α-cristobalite SiO₂(101) with 4.9 Si-CH₃ per 100 Å², etch step (*O)3Si(CH3) + HF(g) + HF(g) → (*O)2SiF(CH3) + *OH + HF(g) (HF breaking the Si-O back bond, with a second HF as the proton's relay), 1.63 nm² cell by rev-vdW-DF2//r2SCAN+rVV10 (remark: r2SCAN+rVV10 missed its lab check on barriers; a better way to the gas may need less; a higher saddle may lie on the way; the saddle covers only a later part of the step) -> overall barrier (largest rise from any state to a later one, desorption included) 1.52 eV